Crystal, Case, Method, Remark, Result
HNMe2 adsorbed on bare amorphous Al2O3, "undissociated, 0.90 molecules/nm²", r2SCAN+rVV10, "one small patch, and a learned potential made the glass", shortest N_ads–Al_surf bond distance 1.99 Å; largest adsorption-induced change in C-N bond length 0.027 Å; largest adsorption-induced change in C-H bond length -0.010 Å
NH* on Al/Co-terminated CoAl(110) precovered with 14.3 Al*/nm², 0.91 nm² surface supercell, rev-vdW-DF2, -, smallest bond length between N of the adsorbate and Al of the surface 1.91 Å; internal N-H bond length of the adsorbate 1.03 Å